Computed values

| formula | space group | system | method | result |
|---|---|---|---|---|
| ZnGeNAs | P3m1 | pressurized to 2.5 GPa | PBE+D3 | electronic density of states near the Fermi level (within about 0.2 eV) 0.504 states/eV per atom |
| HfVS4 | P-4m2 | - | GGA-PBEsol | electronic density of states near the Fermi level (within about 0.2 eV) 0.532 states/eV per atom; spin polarization ratio near the Fermi energy 87.16 %; largest on-site spin moment 1.243 Bohr magnetons |
| Mg5Pb | R32 | on the lattice of Mg5Au | LDA | electronic density of states near the Fermi level (within about 0.2 eV) 0.401 states/eV per atom |
| HfMoS4 | Pm | (001) in-plane biaxial strain of +1% | PBE+D3(BJ) | electronic density of states near the Fermi level (within about 0.2 eV) 0.560 states/eV per atom; strain-induced change in total energy 2.381 meV/atom; ⟨σ∥⟩ (tension positive) 2.135 GPa |